{"compound": "GaLaTe₂", "space_group": "Cmcm, no. 63", "method": "r²SCAN+rVV10", "bulk modulus [GPa]": 49}
{"compound": "Ca2PdZn", "space_group": "R3m", "method": "r²SCAN+rVV10", "shear modulus [GPa]": 12, "Young's modulus [GPa]": 32}